Computed values

With r²SCAN+rVV10, we obtain for a Ta atom (in C8H24N4Ta; bonded to 4 N, and to 2 O of the surface) of the adsorbed product of the step O-H* + Ta(NMe2)5 → O-Ta(NMe2)4* + HNMe2 on hydroxylated monoclinic ZrO2(001), with 7.5 bridging OH per nm² (coverage 0.93 per nm²) (remark: the product may have lower forms) a minimum Ta–N bond length of 2.02 Å, a distance from Ta to its farthest bonded N neighbor of 2.16 Å, a min. Ta-O bond length (to surface) of 2.01 Å, a Ta-O bond length to surface (max) of 2.12 Å and a vertical position with respect to the top non-H surface atom prior to adsorption of 1.5 Å.